DFT results

ordered InTe0.25Se0.25S0.5, 2D sheet, uniaxial strain εyy = +2%, y in-plane and ⊥ shortest lattice vector; optB86b-vdW; electron effective mass m*: 0.20 m_0